DFT results

r2SCAN run on Sc3CoGa3 [No. 12], (20-1) face (remark: on (20−1), with the saddle 0.67 eV below the gas) finished: Ea(H2O(g) dissociative adsorption, r2SCAN) = 0.00 eV
r²SCAN+rVV10 run on YAlSe3 [P21/c] finished: average volume per atom = 26.6 Å³/atom
r²SCAN+rVV10 run on Y6GaTe2S3 [No. 12] finished: shear modulus = 47 GPa, Young's modulus = 118 GPa
PBEsol run on C15 Laves phase CeIr2 finished: average volume per atom = 17.8 Å³/atom